Computed values

An O atom (bonded to 2 In and 1 Ga; 3.93 Å from the defect) at interstitial H (charge +1; as a hydroxyl; nearest metals Zn at 2.3 Å, Zn at 2.3 Å, Zn at 2.5 Å, In at 2.6 Å and Ga at 2.9 Å) in amorphous form of InGaZnO$_4$ was studied in HSE06 on r²SCAN geometries (remark: such values missed their lab check; a learned potential made the glass), where its ¹⁷O NMR quadrupolar coupling parameter C_Q equals 3.82 MHz.
Within r2SCAN, an O atom (bonded to 2 In, 1 Ga and 1 Zn; 3.28 Å from the defect) at interstitial H (charge -1; as a hydroxyl; nearest metals Zn at 2.5 Å, Zn at 2.6 Å, In at 2.6 Å, In at 2.8 Å and Ga at 2.8 Å) in amorphous In-Ga-Zn-O (In:Ga:Zn = 2:1:1) (remark: such values missed their lab check; a learned potential made the glass; metals trap two of the electrons, and in HSE06 such forms are almost never as stable as charge +1; includes a lasting rearrangement of the glass) is found to have a ¹⁷O NMR quadrupolar coupling parameter C_Q of -2.03 MHz and an EFG asymmetry parameter η of 0.23.
Within r2SCAN, an O atom (bonded to 1 Ga and 2 Zn; 2.82 Å from the defect) at an O vacancy (charge +2; the missing O was bonded to 2 Ga and 1 Zn; nearest metals Zn at 1.9 Å, Ga at 2.2 Å, Zn at 2.5 Å, Zn at 2.6 Å and Ga at 2.9 Å) in amorphous In-Ga-Zn-O (In:Ga:Zn = 1:1:2) (remark: such values missed their lab check; a learned potential made the glass; includes a lasting rearrangement of the glass; the sign means little, as η is near 1) is found to have a ¹⁷O NMR quadrupolar coupling parameter C_Q of -5.65 MHz and an EFG asymmetry parameter η of 0.92.
Within LAK on r²SCAN geometries, an O atom (bonded to 1 In and 3 Zn; 3.23 Å from the defect) at an O vacancy (charge 0; the missing O was bonded to 2 In and 2 Zn; nearest metals Zn at 1.7 Å, In at 1.8 Å, In at 2.1 Å, Zn at 2.9 Å and Zn at 3.5 Å) in amorphous In-Zn oxide (In:Zn = 1:2) (remark: such values missed their lab check; a learned potential made the glass; it may ionize in a larger cell) is found to have a ¹⁷O NMR quadrupolar coupling parameter C_Q of 1.49 MHz.
An O atom (neighbours Zn at 1.89 Å (which has 3 O), Zn at 1.99 Å (4 O), Zn at 2.09 Å (4 O), In at 2.17 Å (5 O); 2.84 Å from the defect) at an O vacancy holding one H (charge +1; as H on metal; the missing O was bonded to 1 In, 1 Ga and 1 Zn; nearest metals Ga at 1.8 Å, In at 2.1 Å, Zn at 2.4 Å, In at 3.2 Å and Zn at 3.3 Å) in amorphous In-Ga-Zn-O (In:Ga:Zn = 4:2:3) was studied in LAK on r²SCAN geometries (remark: such values missed their lab check; a learned potential made the glass), where its ¹⁷O NMR quadrupolar coupling parameter C_Q equals -1.62 MHz and its EFG asymmetry parameter η equals 0.71.
Within HSE06 on r²SCAN geometries, an O atom (bonded to 2 In and 2 Zn at 1.94 to 2.25 Å) in amorphous In-Ga-Zn-O (In:Ga:Zn = 2:1:3) (pristine structure from quench run 1) (remark: such values missed their lab check; a learned potential made the glass) is found to have a ¹⁷O NMR quadrupolar coupling parameter C_Q of 2.82 MHz.
An O atom (bonded to 4 Zn; 3.07 Å from the defect) at an O vacancy holding one H (charge -1; as H on metal; the missing O was bonded to 1 Ga and 3 Zn; nearest metals Zn at 1.4 Å, Zn at 1.4 Å, Zn at 1.6 Å, Zn at 3.4 Å and Zn at 3.4 Å) in amorphous In-Ga-Zn-O (In:Ga:Zn = 1:3:6) was studied in LAK on r²SCAN geometries (remark: such values missed their lab check; a learned potential made the glass; metals trap two of the electrons, and in HSE06 such forms are almost never as stable as charge +1; the sign means little, as η is near 1), where its ¹⁷O NMR quadrupolar coupling parameter C_Q equals 2.03 MHz.
Within r²SCAN with semicore states, an O atom (bonded to 1 In, 1 Ga and 1 Zn at 1.90 to 2.08 Å) in amorphous In-Ga-Zn-O (In:Ga:Zn = 2:1:2) (pristine structure from quench run 1) (remark: such values missed their lab check; a learned potential made the glass) is found to have a ¹⁷O NMR quadrupolar coupling parameter C_Q of 3.15 MHz.
An O atom (bonded to 3 In; 3.77 Å from the defect) at interstitial H (charge +1; as a hydroxyl; nearest metals In at 2.5 Å, In at 2.8 Å, In at 2.9 Å, In at 3.1 Å and In at 3.1 Å) in amorphous In-Ga-Zn-O (In:Ga:Zn = 3:1:1) was studied in HSE06 on r²SCAN geometries (remark: such values missed their lab check; a learned potential made the glass), where its ¹⁷O NMR quadrupolar coupling parameter C_Q equals 3.21 MHz.
An O atom (bonded to 4 Zn at 1.94 to 2.05 Å) in amorphous InZnO_x (In/Zn = 1/5) (pristine structure from quench run 2) was studied in LAK on r²SCAN geometries (remark: such values missed their lab check; a learned potential made the glass; the sign means little, as η is near 1), where its ¹⁷O NMR quadrupolar coupling parameter C_Q equals 2.03 MHz.
An O atom (bonded to 1 In and 2 Ga; 3.86 Å from the defect) at interstitial H (charge +1; as a hydroxyl; nearest metals Ga at 2.3 Å, Zn at 2.4 Å, Zn at 2.7 Å, Zn at 2.7 Å and Ga at 3.2 Å) in amorphous In-Ga-Zn-O (In:Ga:Zn = 1:3:2) was studied in LAK on r²SCAN geometries (remark: such values missed their lab check; a learned potential made the glass), where its ¹⁷O NMR quadrupolar coupling parameter C_Q equals -2.59 MHz.